First-principles data

PBEsol ΔSCF on r2SCAN+rVV10 geometries gives a C atom (bonded to 3 H and N; one of 8 alike) of intact adsorbed Hf(NMe2)4 on amorphous InGaZnO4 with 6.9 OH per nm² (coverage 0.86 per nm²) (remark: its lab check passed, but had no case like this; one small patch, and a learned potential made the glass; the surface is metastable, as it has a lower form) an E_B(C 1s) (adsorbate-free surface E_vac = 0, calibrated to one experimental line) of 290.37 eV.
r²SCAN predicts that a Tc_Si center in alpha-quartz silica (space group No. 154) (lowest formation energy configuration for each q) (remark: not checked against measurements) has a relaxation volume in charge state +1 with the Fermi level at the valence band maximum of 4.7 Å^3 and a charge-state +1 relaxation volume, Fermi level pinned to the conduction band edge of 19.6 Å^3.
RPBE gives RhTe (space group P63/mmc) a lattice constant a of 4.0894 Å and a lattice parameter c of 5.7401 Å. In the lab, it shows a = 3.99, c = 5.66 Å (NiAs type, X-ray diffraction).
r2SCAN on r2SCAN+rVV10 geometries predicts that a C atom (in C6H13S; bonded to 2 H, C and S) of reacted HexSH (split into C6H13S (on Mo) and H (on Mo)) on pristine molybdenum (110) substrate (areal coverage of 0.89 per square nanometer) (remark: other products may be lower) has a C Bader charge (ground state) of -0.08 e, a Bader charge of C with the core hole (hole charge included) of -1.06 e and a Bader electrons gained by the adsorbate upon core-hole creation (overestimates the charge transfer) of 0.75.
PBE0-D3(BJ)//ωB97X-D3(BJ) gives the gas-phase dissociation SeMe(SMe) → Se(SMe) + CH3 (remark: not checked against measurements) a bond dissociation energy at 0 K of 2.24 eV.
vdW-DF2 predicts that Hf(NEt2)4 adsorbed on TiN(111), with a full layer of O in the places of the next N (coverage 0.68 per nm², intact) (remark: an idealized termination; a bond of the surface opens) has a shortest adsorbate–surface N–Ti distance of 2.10 Å.
ωB97M-V//r2SCAN+rVV10 predicts that the etch reaction MgCl2(s) + 2 CO(g) → MgCl2(CO)2(g) of MgCl₂ in its bulk form (space group R-3m) (remark: only r2SCAN+rVV10 has a lab check's verdict) has a net reaction energy per atom removed of 1.93 eV.
ωB97M-V/SMD//B3LYP-D4 with no outer waters gives aqueous [Ir(OH)5(H2O)]²⁻ (octahedral, singlet) an orbital energy of the HOMO of -7.245 eV, a LUMO level (possibly a diffuse orbital) of 0.900 eV, a continuum solvation energy of -991.7 kJ/mol and a dipole moment about the center of mass of 6.87 D.
r2SCAN ΔSCF on r2SCAN+rVV10 geometries predicts that a surface Ru atom (bonded to 9 Ru, and to Si of the adsorbate; level with the adsorbate-free surface's top heavy atom; one of 3 alike) beside the adsorbed product of the step SiH2Cl* → SiH2* + Cl* (earlier: SiH2Cl2 dissociates at its bond to Cl) on pristine ruthenium (0001) substrate (areal coverage of 0.99 per square nanometer) (remark: its lab check passed, but had no case like this; two H had left the Si atom beforehand, which the equation doesn't show; the product may have lower forms) has an E_B(Ru 3d5/2) (E_F = 0, calibrated to one experimental line) of 279.63 eV, a ruthenium 3d5/2 core-electron binding energy shift (ΔCEBE) from the same level in the substrate of -0.37 eV, an initial-state part of BE(Ru 3d5/2) − BE(substrate Ru 3d5/2) of -0.35 eV and a core-hole screening contribution to the Ru 3d5/2 BE shift relative to the substrate signal of -0.02 eV.
r2SCAN-D4//ωB97X-D3(BJ) gives the gas-phase ligand-exchange reaction In(CH₃)₃ + Si₂H₆ → InH(CH₃)₂ + CH₃SiH₂SiH₃ (remark: not checked against measurements) an enthalpy of reaction at 298 K of -21.1 kJ/mol.
r2SCAN+rVV10 predicts that EtNH2 adsorbed on Ir(111), with a quarter layer of O in fcc hollows (2×2) (intact molecule, surface coverage 0.98 nm^-2) has a deformation energy of the substrate of 0.11 eV, an adsorbate deformation energy of 0.04 eV, an interaction energy of the strained adsorbate and surface in the distortion/interaction analysis of -2.13 eV and a nonlocal dispersion contribution to the adsorption energy of -0.37 eV.
r²SCAN gives the Al-doped Σ19(331)[1-10] symmetric tilt GB of fcc Cu (on the most open Cu site of the GB, 1 solute/1.11 nm²) (remark: this method missed its lab check) a ΔE_seg (bulk Cu substitutional reference, negative = exothermic segregation) of 0.00 eV.